First-principles data

r²SCAN gives the recoil ejection of F from the surface of F-substituted Cl:Si(100)-(2×1) (6.8 F/nm² replacing Cl, originally one Cl per dimer atom) (kick along the outward normal to the F atom, which has 1 F-Si bond to the surface and is outermost, 1.18 nm² cell at 0 K) (remark: on a coarse k-mesh that may miss the band edges) a calculated initial band gap of the slab (before the kick) of 1.44 eV.
r²SCAN predicts that the recoil ejection of Al from the surface of pristine AlN(10-10) (kick along the outward normal to the Al atom, which has 3 Al-N bonds to the surface and lies 0.21 Å below the highest atom, 0.93 nm² cell at 0 K) (remark: on a coarse k-mesh that may miss the band edges) has a calculated initial band gap of the slab (before the kick) of 3.16 eV.